Computed values

reaction Ir(EtCp)(chd)* + O* → Ir(chd)* + cyclo[C(CH2CH3)(O)CHCHCHCH]* on Ir(111), chd: 1,3-cyclohexadiene
functional: optB88-vdW//rev-vdW-DF2
remark: this method puts whole depositions too far uphill
reaction energy E_rxn, non-interacting separate adsorbates: -2.35 eV

the reaction CH3Br* → CH3* + Br* on Si-terminated TaSi2(10-12)
functional: RPBE//rev-vdW-DF2
remark: not checked against measurements
reaction energy E_rxn, non-interacting separate adsorbates: -1.54 eV

loss of one H atom from adsorbed CH3CHCH2 to the surface, forming CH3CHCH* and H*, on Si-terminated WSi2(112) in the tetragonal phase
functional: r²SCAN+rVV10//rev-vdW-DF2
remark: not checked against measurements
reaction energy E_rxn, non-interacting separate adsorbates: 0.03 eV

the reaction WO2Br* → WO2* + Br* on W(110)
functional: optB88-vdW//rev-vdW-DF2
remark: this method puts whole depositions too far uphill
reaction energy E_rxn, non-interacting separate adsorbates: -0.65 eV